First-principles data

tetragonal AgCd<sub>2</sub>GaSe<sub>4</sub> (I-42m) | r2SCAN and r2SCAN+rVV10 | highest longitudinal-optic (LO) polar mode frequency: 258 1/cm
Na2MoO3(SeO3) (P213) | DFT (r2SCAN) | highest longitudinal-optic (LO) polar mode frequency: 925 1/cm
BaMgF4 (Cmc21) | DFT (r2SCAN) | highest longitudinal-optic (LO) polar mode frequency: 568 1/cm
MgCN2 (P63/mmc) | DFT (r2SCAN) | highest longitudinal-optic (LO) polar mode frequency: 2284 1/cm
LaAgGeTe3 (P21/m) | r2SCAN and r2SCAN+rVV10 | highest longitudinal-optic (LO) polar mode frequency: 167 1/cm
InAs3O9 (Cc) | DFT (r2SCAN) | highest longitudinal-optic (LO) polar mode frequency: 1008 1/cm
Zn3MnSe4 (I-42m) | r2SCAN and PBEsol+U | highest longitudinal-optic (LO) polar mode frequency: 246 1/cm
triclinic nickel hydrazinium sulfate (Ni(N<sub>2</sub>H<sub>5</sub>)<sub>2</sub>(SO<sub>4</sub>)<sub>2</sub>) (P-1) | r2SCAN+U+rVV10 and HSE06 | highest longitudinal-optic (LO) polar mode frequency: 3466 1/cm